anatase TiO2 in I41/amd, interstitial F / DD-RSH-CAM / nearest-neighbour distance dNN of F (neighbour: Ti), charge -1: 2.03 Å
gas-phase reaction ReF6 + NH3 → ReF5(NH2) + HF / PBE0-D3(BJ) (remark: not checked against measurements; spin-orbit coupling is treated only roughly; the barrier from the reactants' complex may be much higher) / ΔH‡ (298 K), one step, relative to separated reactants: 60.4 kJ/mol / Eyring activation entropy of one step at 298 K and 1 bar, with separated reactants as reference: -153 J/(mol K)
amorphous SiO2 (OH/Si = 1/6, modeled as Si36O75H6), one HCl molecule, at one supercell's bottleneck, ringed by 10 Si and 10 O atoms and centred 0.68 Å from the nearest atom of the empty host, with a closest H–O contact of 1.56 Å / r2SCAN+rVV10 (remark: the glass is a bond-switching model; the top is approximate, as no saddle converged) / length of the diffusive jump over the energy barrier: 6.3 Å / maximum net displacement of a glass atom in the jump over the barrier: 0.4 Å / activation energy for that single hop out of the shallower well (coarser computational settings): 1.60 eV / diffusion barrier of that individual hop from its more stable site, with coarser settings: 1.75 eV
monoclinic zirconium oxide, Sn(Zr) center, lowest formation energy configuration for each q / DFT-HSE06 (remark: the supercell may bias an open shell's anisotropy; not checked against measurements) / change in formation energy per unit tensile biaxial strain in the (001) plane for charge state +1 with the Fermi level at the valence band maximum: 33 meV/% / strain coefficient of the formation energy for uniaxial stress along [100], tension positive, charge state q = +1, EF = VBM: 7 meV/%
bare TiN(100) surface, reaction Hf(NMe2)3* → Hf(NMe2)2* + NMe2* (further dissociation; following Hf(NMe2)4 → Hf(NMe2)3* + NMe2*; the grafted Hf is bonded to one N of the surface), 1.16 nm² simulation cell / r2SCAN+rVV10 (remark: not checked against measurements; its electronic state is in doubt; other bonds change too) / Ea,rev: 1.07 eV
gas-phase ion-pair formation e⁻ + GeMe(CF3) → GeMe⁺ + CF3⁻ + e⁻ / r2SCAN-D4//ωB97X-D3(BJ) (remark: not checked against measurements) / minimum energy thermochemically required for the reaction at 0 K: 8.22 eV
gallia in No. 12, isostructural with β-Ga2O3, a > c > b, 104° between a and c, [100] tensile strain under uniaxial stress conditions / DFT-r2SCAN / transverse strain perpendicular to the loading direction and to [010] at 11.2% tensile strain: -2.5 % / transverse strain perpendicular to the loading direction and to [010] at 12.5% tensile strain: -2.5 %
LaZn4 in No. 63, at the r2SCAN equilibrium geometry, lattice constants ordered c < a < b / r2SCAN + SOC / ballistic conductance per unit area across the (111) plane: 0.451 ×10¹⁵ S/m²